Calculated properties

When a self-supporting film (orientation (111), thickness 0.84 nm) of cubic AlPt (P2₁3) (thickness: 12 atomic layers, surfaces: nonequivalent, top termination: Pt, cut 0.87 Å above the next Al layer, temperature: 300 K, current direction: [101̄]) is calculated with PBEsol + non-self-consistent spin-orbit coupling on rescaled r2SCAN geometries (remark: not checked against measurements), the ballistic-limit G/W is 2.78 G₀/nm, the ballistic conductance normalised to cross-sectional area is 0.255 ×10¹⁵ S/m², the ballistic conductance per unit area normalised by its bulk value is 1.28 and the conductivity relative to bulk at the same constant relaxation time is 0.745.

When a self-supporting film (orientation (110), thickness 0.25 nm) of cubic Cu (Fm3̄m) (2-layer slab at 300 K, current in the [11̄0] direction) is calculated with RPBE on rescaled r2SCAN geometries (remark: not checked against measurements), the ballistic-limit G/W is 4.46 G₀/nm, the ballistic conductance normalised to cross-sectional area is 1.33 ×10¹⁵ S/m², the ballistic conductance per unit area normalised by its bulk value is 1.19 and the conductivity relative to bulk at the same constant relaxation time is 1.22.

When a self-supporting film (orientation (100), thickness 1.86 nm) of cubic Au (Fm3̄m) (9-layer slab at 300 K, current in the [011] direction) is calculated with PBEsol + non-self-consistent spin-orbit coupling on rescaled r2SCAN geometries (remark: not checked against measurements), the ballistic Landauer conductance per unit width at μ − E_F = -0.2 eV is 20.2 G₀/nm, the ballistic Landauer conductance per unit width at μ − E_F = -0.1 eV is 20.5 G₀/nm, the ballistic Landauer conductance per unit width at μ − E_F = +0.1 eV is 21.4 G₀/nm and the ballistic Landauer conductance per unit width at μ − E_F = +0.2 eV is 21.9 G₀/nm.

When a self-supporting film (orientation (100), thickness 0.42 nm) of cubic AlCo (Pm3̄m) (3 atomic layers thick, Al-terminated top and bottom, current in the [011] direction at 300 K) is calculated with r2SCAN on rescaled PBEsol geometries (remark: not checked against measurements), the ballistic Landauer conductance per unit width at μ − E_F = -0.2 eV is 4.95 G₀/nm, the ballistic Landauer conductance per unit width at μ − E_F = -0.1 eV is 5.07 G₀/nm, the ballistic Landauer conductance per unit width at μ − E_F = +0.1 eV is 5.12 G₀/nm and the ballistic Landauer conductance per unit width at μ − E_F = +0.2 eV is 5.54 G₀/nm.

We ran PBEsol on rescaled r2SCAN geometries on a free-standing 0.84 nm thick (001) film of NiSi (Pnma) (12 atomic layers, both faces Si-terminated and cut 0.59 Å above the next Ni layer, with 5.9 H atoms/nm² adsorbed in an ordered layer on the top face, 300 K, current along [100]) (remark: not checked against measurements) and found that its ballistic Landauer conductance per unit width at μ − E_F = -0.2 eV is 3.93 G₀/nm, its ballistic Landauer conductance per unit width at μ − E_F = -0.1 eV is 4.53 G₀/nm, its ballistic Landauer conductance per unit width at μ − E_F = +0.1 eV is 3.39 G₀/nm and its ballistic Landauer conductance per unit width at μ − E_F = +0.2 eV is 3.44 G₀/nm.

When a self-supporting film (orientation (110), thickness 0.85 nm) of cubic AlIr (Pm3̄m) (4-layer slab at 300 K, current in the [11̄0] direction) is calculated with r²SCAN (remark: not checked against measurements), the ballistic Landauer conductance per unit width at μ − E_F = -0.2 eV is 7.21 G₀/nm, the ballistic Landauer conductance per unit width at μ − E_F = -0.1 eV is 6.70 G₀/nm, the ballistic Landauer conductance per unit width at μ − E_F = +0.1 eV is 6.02 G₀/nm and the ballistic Landauer conductance per unit width at μ − E_F = +0.2 eV is 5.61 G₀/nm.

We ran r²SCAN on a self-supporting film (orientation (100), thickness 3.13 nm) of cubic AlRu (Pm3̄m) (21 atomic layers thick, Al-terminated top and bottom, current in the [011] direction at 300 K) (remark: not checked against measurements) and found that its ballistic Landauer conductance per unit width at μ − E_F = -0.2 eV is 53.6 G₀/nm, its ballistic Landauer conductance per unit width at μ − E_F = -0.1 eV is 49.4 G₀/nm, its ballistic Landauer conductance per unit width at μ − E_F = +0.1 eV is 41.2 G₀/nm and its ballistic Landauer conductance per unit width at μ − E_F = +0.2 eV is 35.6 G₀/nm.

When a self-supporting film (orientation (111), thickness 3.07 nm) of cubic Al₃Sc (Pm3̄m) (13 layers of atoms, upper face decorated with ordered hydrogen adatoms (3.5 nm⁻²), J ∥ [101̄], T = 300 K) is calculated with r²SCAN (remark: not checked against measurements), the ballistic Landauer conductance per unit width at μ − E_F = -0.2 eV is 15.5 G₀/nm, the ballistic Landauer conductance per unit width at μ − E_F = -0.1 eV is 14.1 G₀/nm, the ballistic Landauer conductance per unit width at μ − E_F = +0.1 eV is 15.3 G₀/nm and the ballistic Landauer conductance per unit width at μ − E_F = +0.2 eV is 14.8 G₀/nm.

When a free-standing 2.87 nm thick (100) film of NiSi2 (Fm-3m) (21 atomic layers, both faces Si-terminated, 300 K, current along [011]) is calculated with r²SCAN (remark: not checked against measurements), the ballistic Landauer conductance per unit width at μ − E_F = -0.2 eV is 18.5 G₀/nm, the ballistic Landauer conductance per unit width at μ − E_F = -0.1 eV is 20.0 G₀/nm, the ballistic Landauer conductance per unit width at μ − E_F = +0.1 eV is 22.8 G₀/nm and the ballistic Landauer conductance per unit width at μ − E_F = +0.2 eV is 23.0 G₀/nm.

When a self-supporting film (orientation (110), thickness 0.91 nm) of tetragonal MoSi₂ (I4/mmm) (4-layer slab at 300 K, current in the [11̄1̄] direction) is calculated with PBEsol on rescaled r2SCAN geometries (remark: not checked against measurements), the ballistic-limit G/W is 4.96 G₀/nm, the ballistic conductance normalised to cross-sectional area is 0.425 ×10¹⁵ S/m², the ballistic conductance per unit area normalised by its bulk value is 2.73 and the conductivity relative to bulk at the same constant relaxation time is 1.91.

We ran RPBE on rescaled r2SCAN geometries on a free-standing 0.85 nm thick (0001) film of Ru (P63/mmc) (4 atomic layers, 300 K, current along [11-20]) (remark: not checked against measurements) and found that its ballistic-limit G/W is 20.0 G₀/nm, its ballistic conductance normalised to cross-sectional area is 1.80 ×10¹⁵ S/m², its ballistic conductance per unit area normalised by its bulk value is 1.25 and its conductivity relative to bulk at the same constant relaxation time is 0.977.

We ran RPBE on rescaled r2SCAN geometries on a self-supporting film (orientation (110), thickness 0.67 nm) of cubic W (Im3̄m) (3 layers of atoms, upper face decorated with ordered chlorine adatoms (7 nm⁻²), J ∥ [11̄1̄], T = 300 K) (remark: not checked against measurements; the adsorbed atoms are so close that they probably repel and overlap) and found that its ballistic-limit G/W is 8.66 G₀/nm, its ballistic conductance normalised to cross-sectional area is 0.989 ×10¹⁵ S/m², its ballistic conductance per unit area normalised by its bulk value is 1.15, its conductivity relative to bulk at the same constant relaxation time is 0.667 and its G_bal/G_bal,clean along the same crystal direction is 0.716.

We ran r²SCAN on a self-supporting film (orientation (100), thickness 1.24 nm) of cubic CoSi₂ (Fm3̄m) (9 atomic layers, Si-terminated on both sides, ordered H adlayer of 7.1 atoms/nm² on the top surface, T = 300 K, transport along [011]) (remark: not checked against measurements) and found that its ballistic-limit G/W is 13.1 G₀/nm, its ballistic conductance normalised to cross-sectional area is 0.819 ×10¹⁵ S/m², its ballistic conductance per unit area normalised by its bulk value is 1.03, its conductivity relative to bulk at the same constant relaxation time is 0.869 and its G_bal/G_bal,clean along the same crystal direction is 0.983.

We ran PBEsol + non-self-consistent spin-orbit coupling on rescaled r2SCAN geometries on a self-supporting film (orientation (112), thickness 0.43 nm) of tetragonal PTa (I4₁md) (Ta-terminated upper face, dissimilar lower face, 4 atomic layers, I ∥ [111̄] at 300 K) (remark: not checked against measurements; very sensitive to the Fermi level) and found that its ballistic Landauer conductance per unit width at μ − E_F = -0.2 eV is 3.12 G₀/nm, its ballistic Landauer conductance per unit width at μ − E_F = -0.1 eV is 1.41 G₀/nm, its ballistic Landauer conductance per unit width at μ − E_F = +0.1 eV is 1.37 G₀/nm and its ballistic Landauer conductance per unit width at μ − E_F = +0.2 eV is 2.61 G₀/nm.

We ran RPBE on rescaled r2SCAN geometries on a self-supporting film (orientation (001), thickness 1.07 nm) of orthorhombic Si₂Ti (Fddd) (lattice parameters ordered a < b < c, thickness 5 atomic layers, top face covered with an ordered layer of adsorbed hydrogen at 5.1 atoms/nm², [11̄0] transport at 300 K) (remark: not checked against measurements) and found that its ballistic-limit G/W is 4.63 G₀/nm, its ballistic conductance normalised to cross-sectional area is 0.333 ×10¹⁵ S/m², its ballistic conductance per unit area normalised by its bulk value is 0.543 and its conductivity relative to bulk at the same constant relaxation time is 0.287.

We ran RPBE on rescaled r2SCAN geometries on a self-supporting film (orientation (101), thickness 0.59 nm) of tetragonal Si₂W (I4/mmm) (6 atomic layers thick, terminated on each side by Si 0.99 Å above the next W plane before relaxation, current in the [11̄1̄] direction at 300 K) (remark: not checked against measurements) and found that its ballistic Landauer conductance per unit width at μ − E_F = -0.2 eV is 5.23 G₀/nm, its ballistic Landauer conductance per unit width at μ − E_F = -0.1 eV is 5.54 G₀/nm, its ballistic Landauer conductance per unit width at μ − E_F = +0.1 eV is 5.12 G₀/nm and its ballistic Landauer conductance per unit width at μ − E_F = +0.2 eV is 3.93 G₀/nm.